| Compound | Space group | System | Theory | Remark | Result |
|---|---|---|---|---|---|
| aqueous [Fe(C6H15NO3)(H2O)5]³⁺ | - | octahedral, sextet, ligand bound by 1 alcohol O, protonated at alcohol O ×2 and amine N; ligand, in any protonation state: triethanolamine | ωB97M-V/SMD//B3LYP-D4 with no outer waters | - | ε<sub>HOMO</sub> -10.677 eV; E<sub>LUMO</sub> (possibly a diffuse state) -1.362 eV; solvation free energy (continuum model) -1588.5 kJ/mol; electric dipole moment μ (centre-of-mass origin) 2.66 D |
| aqueous equilibrium [Cu(CN)(H2O)3] + CN⁻ ⇌ [Cu(CN)2(H2O)]⁻ + 2 H2O | - | ligand, in any protonation state: cyanide | ωB97M-V/SMD//B3LYP-D4 with no outer waters | this method missed its lab check; the method's mean absolute error on like measurements is 9.3 log units | log10 of the stability constant at 25 °C 15.3; ΔG° of reaction at 25 °C -87.3 kJ/mol |
| interstitial hydrogen in amorphous indium gallium zinc oxide (In:Ga:Zn = 3:1:2) | - | sample #2, 168 atoms | HSE06 + transition-state theory with r2SCAN prefactors | a learned potential made the glass; the activation energy is too high, to judge by measurements | log10 of the defect diffusivity in cm²/s, charge +1, 100 °C -20.8; log10 of the defect diffusivity in cm²/s, charge +1, 200 °C -16.7; log10 of the defect diffusivity in cm²/s, charge +1, 300 °C -14.0; log10 of the defect diffusivity in cm²/s, charge +1, 400 °C -12.1 |
| H transfer from adsorbed CH<sub>3</sub>CH<sub>2</sub>OH to the surface, leaving adsorbed CH<sub>2</sub>CH<sub>2</sub>OH, on Rh(111) already bearing 1.9 MeCp ligands per square nanometer | - | surface cell area 1.57 nm² | harmonic transition-state theory on rev-vdW-DF2 | this method missed its lab check on clean surfaces' barriers; any barrier to entering the layer is left out | log10(reaction probability per collision from the gas) at 300 °C, site blocking by the layer ignored -4.3 |
| gaseous Mo(CH3O)Cp2Cl | - | - | ωB97X-D3(BJ) | - | net dipole moment 6.19 D |
| amorphous InGaZnO<sub>4</sub> surface carrying 6.9 × 10¹⁴ OH/cm² | - | band of the Ga-O stretch of OH bonded to Ga (one mode per cell) at the reacting site before the step O-SnMe3* + H2O → O-SnMe2(OH)* + CH4 (earlier: SnMe4 binds at O-H and loses Me as CH4), cell area 1.2 nm² | rev-vdW-DF2 | not checked against measurements; one small patch, and a learned potential made the glass | out-of-plane IR intensity per cell 11 km/mol |
| surface step Ir(CH<sub>2</sub>CHCH<sub>2</sub>)(CO)<sub>3</sub>* + O* → Ir(CO)<sub>3</sub>* + CH<sub>2</sub>CH(CH<sub>2</sub>)O* on an Ir(211) slab carrying 7.7 preadsorbed O atoms per nm² | - | surface cell area 1.82 nm² | RPBE//rev-vdW-DF2 | the clean surface was searched harder than the layer; an earlier saddle may be higher; the clean surface's cell may differ in width; the clean surface's value is doubtful | ΔE<sub>TS</sub> relative to the clean surface (gas-phase reference for both) 2.89 eV |
| bilayer of ZrSSe (S-Zr-Se from the bottom) on ZrSSe (Se-Zr-S from the bottom) sliding from AcB CaB to AcB AbC stacking | - | registry given bottom first, anions in caps | DFT-LDA | the same calculation in r2SCAN+rVV10 missed its lab check | Frenkel–Kontorova width of a shear-type domain wall 4.89 nm |
| OSG network (SiCOH) of composition Si<sub>22</sub>C<sub>22</sub>O<sub>33</sub>H<sub>66</sub> with as many CH3 groups as silicon atoms | - | reaction Si-CH3 + H2S → Si-SH + CH4 of one molecule with one Si-CH3 bond, scission of one 1.85 Å bond chosen for its low-lying transition state, with 2 O and 2 C around the attacked silicon and 3 H and 1 Si around the leaving carbon, whose other bonds lie 111°, 111° and 113° from it | PBE0-D3(BJ) on r2SCAN+rVV10 geometries | the same calculation in r2SCAN+rVV10 missed its lab check on reaction energies; the glass is a bond-switching model | reaction energy (relative to the gas-phase molecule and pristine glass, by-product in the gas phase, negative if exothermic) -0.71 eV |
| 4H-silicon carbide | - | Mg-Sc pair (Mg<sub>Si</sub>–Sc<sub>Si</sub>), 4H, charge state 0, S = 3/2, hexagonal and quasi-cubic Si sites, approximately Cs symmetry | PBEsol on HSE06 geometries | such values missed their lab check; the ground state is unsure; not corrected for spin contamination; values under 150 MHz may be the supercell's; D's sign means little | ZFS parameter D (spin-spin only) -206 MHz; absolute value of the rhombic ZFS parameter E (spin-spin part) 62 MHz |
| monoclinic HfO2 | P21/c | Sr on Hf's site next to a vacancy of O, in its lowest form at each charge | HSE06 hybrid DFT | not checked against measurements | relaxation volume ΔV<sub>rel</sub> of the 0 charge state 8.5 Å3; formation energy sensitivity to equibiaxial tensile strain in the (001) plane for the defect with charge 0, ∂E<sub>form</sub>/∂ε -161 meV/%; strain derivative of the defect formation energy under uniaxial tension along [100], charge state 0 -42 meV/% |
| amorphous In-Ga-Zn oxide (In:Ga:Zn = 4:1:1) | - | O atom (bonded to 2 In and 1 Zn; to 3 In and 1 Zn without the defect; 1.96 Å from the defect) at interstitial H (charge +1; as a hydroxyl; nearest metals Zn at 2.3 Å, Ga at 2.5 Å, In at 2.6 Å, In at 3.4 Å and In at 3.4 Å) | r2SCAN meta-GGA | not checked against measurements; a learned potential made the glass; includes a lasting rearrangement of the glass; without the cell's charged background, about 0.2 eV higher per unit of positive charge; with the core hole its sign may differ | initial-state O 1s core-level binding energy shift relative to the O average in the defect-free film -0.11 eV; O 1s binding energy shift in the initial-state approximation, relative to the same atom without the defect -0.73 eV |
| beta-Ga2O3 | C2/m | Al on Ga's site next to Sn on Ga's site, charge +1, on the Ga site with 6 O at 1.94 to 2.07 Å | r2SCAN meta-GGA | such values missed their lab check | initial-state O 1s core-level binding energy shift relative to the pristine crystal for an atom 3.2 Å from the defect center (higher value of 2 inequivalent site types at that distance) 0.22 eV; O 1s binding energy shift from the defect-free crystal in the initial-state approximation, for one atom 3.4 Å from the defect centre (lower value of 2 site types at this distance) 0.71 eV; initial-state O 1s core-level binding energy shift relative to the pristine crystal for an atom 3.4 Å from the defect center (higher value of 2 inequivalent site types at that distance) 0.78 eV |
| initially bare Pd(111), after adsorbing 22.9 F per nm² | - | 0.79 nm² cell | r2SCAN+rVV10 | a rebuilt layer, which a real surface needn't reach; from a provisional projection; r2SCAN+rVV10's magnetism here may be an artefact | baseline mean ICOHP per surviving Pd–Pd back bond, prior to modification, surface Pd that goes on to bond 1 added F -0.87 eV; bond-averaged ICOHP for intact back bonds from surface Pd with 1 added F to neighboring Pd, after modification -0.87 eV |
| interstitial H near the interface of pseudomorphic Ge on Si(001) | - | 0.0 Å into the Si from interface 1, bonded to 1 Ge + 1 Si at charge +1, bonded to 1 Si at charge -1, Fermi level at the VBM of Ge, against H2 molecules | HISS | one site in one model; not checked against measurements | ΔH<sub>f</sub> (q = +1) 1.67 eV; ΔH<sub>f</sub> (q = 0) 2.00 eV; ΔH<sub>f</sub> (q = -1) 1.88 eV |
| wurtzite GaN | P63mc | Sc on Ga's site next to interstitial N, charge 0, spin 1/2, about C1 symmetry, nucleus: Ga with 4 N at 1.91 to 1.95 Å, 2.54 Å from the atom with the most spin | DD-PBE0 on HSE06 geometries | - | C<sub>Q</sub>(⁶⁹Ga) 31.1 MHz; site spin magnetisation (Voronoi-cell integration) 0.030 electrons |
| reaction Hf(MeCp)(NH2)* → Hf(NH2)* + (MeCp)* on Hf/N-terminated HfN(100) | - | - | harmonic transition-state theory on rev-vdW-DF2 | this method missed its lab check on barriers | lg(k<sub>fwd</sub>/s⁻¹) at 200 °C -7.1; lg(k<sub>fwd</sub>/s⁻¹) at 300 °C -3.6; lg(k<sub>fwd</sub>/s⁻¹) at 400 °C -1.1; log10(k<sub>rev</sub>/s⁻¹) at 300 °C, per site at unit coverages 7.6 |
| zincblende indium phosphide | F-43m | Ru atom occupying an In lattice site (Ru<sub>In</sub>), overall spin moment 1 μB when the defect charge is 0, 2 μB when it is -1 | HSE06 hybrid DFT | such values missed their lab check | lattice relaxation energy in charge state 0, starting from the relaxed structure of charge state -1 0.19 eV; Huang–Rhys factor for lattice relaxation after the charge-state change -1 → 0, evaluated in charge state 0 13; energy of the effective phonon mode at charge 0, 1D configuration coordinate for the 0/-1 transition 14 meV; lattice relaxation energy in charge state -1, starting from the relaxed structure of charge state 0 0.19 eV; Huang–Rhys factor for lattice relaxation after the charge-state change 0 → -1, evaluated in charge state -1 12; energy of the effective phonon mode at charge -1, 1D configuration coordinate for the 0/-1 transition 14 meV |
| Q³ α-cristobalite SiO<sub>2</sub>(101) surface (4.9 SiOH nm⁻²) | - | band of the S-H stretch of weakly hydrogen-bonded SH bonded to Mo (one mode per cell) at the reacting site after the step O-MoOCl3* + H2S → O-MoOCl2(SH)* + HCl (earlier: MoOCl4 binds at O-H and loses Cl as HCl), cell area 1.6 nm² | rev-vdW-DF2 | not checked against measurements; the product may have lower forms | out-of-plane IR intensity per cell 5.8 km/mol |
| reactant complex of the gas-phase abstraction ScCp2Cl + CH3 → ScCp2 + CH3Cl | - | spin-1/2 state | PBE0-D3(BJ)//ωB97X-D3(BJ) | not checked against measurements | enthalpy at 298 K with respect to the infinitely separated reactants -19.5 kJ/mol |
| diamond(111) fully capped with H (one H per top C, 1.0 ML) | - | etch step (*C)2CH2 → the surface without it + CH2(g) (CH2 leaving; once the site has reacted with 1 H2), 0.88 nm² surface cell | transition-state theory on RPBE//r2SCAN+rVV10 | r2SCAN+rVV10 missed its lab check on barriers; a spin crossing wasn't calculated; the path was followed in a higher electronic state | log10(k/s⁻¹) for barrier crossing at 25 °C -44.3; log10(k/s⁻¹) for barrier crossing at 250 °C -18.8; log10(k/s⁻¹) for barrier crossing at 600 °C -5.0 |
| (2×1) reconstruction of clean Ge(001) | - | band of the wag of AsH2 bonded to Ge (one mode per cell) at the reacting site after the step AsH3(g) → AsH2* + H* (at the two atoms of one dimer (bare Ge and bare Ge)), cell area 2.6 nm² | DFT (PBEsol) | the product may have lower forms | ω<sub>harm</sub> 553 1/cm |
| gaseous Ti(CF3)(OMe)3 | - | name: trimethoxo(trifluoromethyl)titanium | binary-encounter-Bethe (BEB) theory on G0W0 levels//ωB97X-D3(BJ) | not checked against measurements | total ionisation cross section σ<sub>ion</sub> for 100 eV electrons 23.0 Å²; total ionisation cross section σ<sub>ion</sub> for 200 eV electrons 19.7 Å²; total ionisation cross section σ<sub>ion</sub> for 500 eV electrons 12.3 Å²; total ionisation cross section σ<sub>ion</sub> for 1000 eV electrons 7.65 Å² |
| BH<sub>3</sub>* dissociation to BH<sub>2</sub>* + H* on N(CH<sub>3</sub>)<sub>2</sub>/Mo(321) with 3.6 N(CH<sub>3</sub>)<sub>2</sub> species/nm² | - | surface cell area 1.11 nm² | rev-vdW-DF2 | - | r(B···H) of the scissile bond in the transition structure 1.67 Å; absolute value of the transition-state imaginary frequency, frozen slab 495 1/cm; net atomic Bader charges summed over the adsorbate in the transition state -0.97 e |